DFT results

formula; case; theory; remark; energy change on reactive adsorption of the gas-phase molecule (negative if exothermic) [eV]
HCl on GaN(0001) with the top Ga atoms 75% OH- and 25% H2O-covered; coverage 0.95 per nm², reacted: split into Cl (unbound) and H (on O), 1 Cl-H bond opened; HSE06-D3//r2SCAN+rVV10; "not checked against measurements; the slab has an unscreened polarization field; the surface is metastable, as it has a lower form; other products may be lower"; -1.02
COS on TiN(111) with surface NH groups at full coverage in the next nitrogen lattice positions; coverage 1.08 per nm², reacted: CHNSO (with NH from the surface, on Ti); vdW-DF2; "not checked against measurements; an idealized termination; other products may be lower"; 0.01
SiH3(NMe2) adsorbed on hydroxylated wurtzite ZnO(10-10), with 3.0 terminal OH, 3.0 bridging OH and 3.0 H2O per nm²; coverage 0.75 per nm², reacted: SiC2H10N (with H from the surface, on O); rev-vdW-DF2//r2SCAN+rVV10; "not checked against measurements; other products may be lower"; -0.65
H2Se adsorbed on the clean Co(0001) surface; coverage 1.19 per nm², reacted: split into Se (on Co) and 2 × H (on Co), 2 Se-H bonds opened; rev-vdW-DF2; "the same calculation in r2SCAN+rVV10 missed its lab check; other products may be lower"; -3.34
Hf(NEtMe)4 adsorbed on α-quartz SiO2(0001) with 9.7 geminal silanols per nm²; coverage 0.70 per nm², reacted: HfC12H33N4 (with H from the surface, on O), 1 C-H bond opened and 1 N-H bond formed; RPBE-D3//r2SCAN+rVV10; "the same calculation in r2SCAN+rVV10 missed its lab check; other products may be lower"; -1.74
GaMe3 adsorbed on fluorinated bixbyite In2O3(111), with 3.4 bridging F per nm²; coverage 0.56 per nm², reacted: split into GaC2H6 (on O) and CH3 (on O), 1 Ga-C bond opened; rev-vdW-DF2//r2SCAN+rVV10; "not checked against measurements; electrons probably enter the slab's conduction band, so it's sensitive to the cell and method; other products may be lower"; -1.70
MeOH adsorbed on bare θ-TaN(0001), ending in Ta; coverage 1.12 per nm², reacted: split into CH3O (on Ta) and H (on Ta), 1 O-H bond opened; RPBE; "the same calculation in r2SCAN+rVV10 missed its lab check; the surface is metastable, as it has a lower form; other products may be lower"; -2.63
4-hydroxypent-3-en-2-one (acetylacetone enol) adsorbed on the bare MgO (100) facet; coverage 0.71 per nm², reacted: split into C5H7O2 (on Mg) and H (on O), 1 O-H bond opened; ωB97M-V//r2SCAN+rVV10; other products may be lower; -1.49